Calculated properties

Calculations on AlSc<sub>2</sub> (space group P6<sub>3</sub>/mmc) (using the Sc<sub>2</sub>In cell parameters) with PW91 yield a N(E) within ~0.2 eV of E<sub>F</sub> of 1.298 states/eV per atom.
Calculations on a sheet of SrZrTe6 with PBE yield a N(E) within ~0.2 eV of E<sub>F</sub> of 0.384 states/eV per atom.
Calculations on Ni<sub>5</sub>Fe (space group P-3m1) with WC yield a N(E) within ~0.2 eV of E<sub>F</sub> of 1.377 states/eV per atom, a degree of spin polarisation around E<sub>F</sub> of -74.92 % and a largest atomic spin magnetic moment of 2.620 μB.
With PBE+D3(BJ), we obtain for ordered Ga<sub>2</sub>S<sub>1.5</sub>Te<sub>1.5</sub> (space group Cm) (using the In<sub>4</sub>S<sub>3</sub>Te<sub>3</sub> cell parameters) (remark: doubtful) a N(E) within ~0.2 eV of E<sub>F</sub> of 0.054 states/eV per atom.
With PBE, we obtain for CuPt<sub>3</sub> (space group Pmmm) (+2.4% uniaxial strain parallel to [001]) a N(E) within ~0.2 eV of E<sub>F</sub> of 1.434 states/eV per atom, a ⟨v<sub>F</sub>⟩ of 2.641 10⁵ m/s and a strain-induced change in total energy of 3.713 meV/atom.
With LAK, we obtain for NbMoN2 (space group Pmm2) a N(E) within ~0.2 eV of E<sub>F</sub> of 0.382 states/eV per atom and a ⟨v<sub>F</sub>⟩ of 4.722 10⁵ m/s.
Calculations on CuPt-type GaSb<sub>0.5</sub>As<sub>0.5</sub> with PBEsol yield a N(E) within ~0.2 eV of E<sub>F</sub> of 0.052 states/eV per atom.
With PBEsol, we obtain for Si<sub>4</sub>CSn<sub>3</sub> (space group Pm) (+2% uniaxial strain parallel to [010]) a N(E) within ~0.2 eV of E<sub>F</sub> of 0.232 states/eV per atom, a strain-induced change in total energy of 2.022 meV/atom and a longitudinal stress in uniaxial tension (+) or compression (−) of 0.819 GPa.
With LDA, we obtain for Al<sub>2</sub>CuCo (space group P4mm) a N(E) within ~0.2 eV of E<sub>F</sub> of 0.509 states/eV per atom, a ⟨v<sub>F</sub>⟩ of 3.846 10⁵ m/s, a degree of spin polarisation around E<sub>F</sub> of -9.03 % and a largest atomic spin magnetic moment of 0.518 μB.
With PBE, we obtain for Zn<sub>2</sub>CaSi<sub>2</sub> (space group Imm2) a N(E) within ~0.2 eV of E<sub>F</sub> of 0.247 states/eV per atom.
With PBE, we obtain for AgRu (space group P4/mmm) a N(E) within ~0.2 eV of E<sub>F</sub> of 1.454 states/eV per atom and a ⟨v<sub>F</sub>⟩ of 3.574 10⁵ m/s.
Calculations on NiPtFeMn (space group Cmmm) (at 1.5 gigapascals) with PBE yield a N(E) within ~0.2 eV of E<sub>F</sub> of 0.808 states/eV per atom, a degree of spin polarisation around E<sub>F</sub> of 20.17 % and a largest atomic spin magnetic moment of 2.685 μB.
Calculations on VTaSe4 (space group P-6m2) (+1.6% biaxial strain in the (0001) plane, other dimensions held) with PBE+D3(BJ) yield a N(E) within ~0.2 eV of E<sub>F</sub> of 0.638 states/eV per atom, a degree of spin polarisation around E<sub>F</sub> of -23.61 %, a largest atomic spin magnetic moment of 0.882 μB, a strain-induced change in total energy of 5.954 meV/atom and a mean biaxial stress (tension positive) of 3.130 GPa.
Calculations on Ni<sub>3</sub>In (space group Cmmm) (using the PdNi<sub>3</sub> cell parameters) with PBE yield a N(E) within ~0.2 eV of E<sub>F</sub> of 0.992 states/eV per atom, a degree of spin polarisation around E<sub>F</sub> of -22.03 % and a largest atomic spin magnetic moment of 0.230 μB.
Calculations on InLaN<sub>2</sub> (space group P4/mmm) (at 3 gigapascals) with r2SCAN yield a N(E) within ~0.2 eV of E<sub>F</sub> of 0.245 states/eV per atom and a ⟨v<sub>F</sub>⟩ of 2.843 10⁵ m/s.
With r2SCAN, we obtain for V3GeN (space group Cmcm) (at 10 GPa) a N(E) within ~0.2 eV of E<sub>F</sub> of 0.651 states/eV per atom.